Simulation summary

Crystal  Space group  Case  Theory  Cohesive energy [eV/atom]  observed
SrO  P63/mmc  -  AFQMC  5.115  SrO (Fm-3m): cohesive energy 5.19 eV per atom
CdCN2  R-3m  -  AFQMC  4.521  -
alpha-AgAlO2  -  -  AFQMC  5.186  -
CsKCAs2  Cm  1 + 1 superlattice  AFQMC  3.061  -
B8 MgTe  -  -  AFQMC  3.033  MgTe (phase not stated): cohesive energy 571 kJ/mol, or 2.96 eV per atom (heats of formation)
In2Se2TeS  Cm  1 + 1 superlattice  AFQMC  3.051  -
zinc-blende GeC  F-43m  -  AFQMC  5.463  -
MgCdTe2  P-3m1  1 + 1 superlattice  AFQMC  2.558  -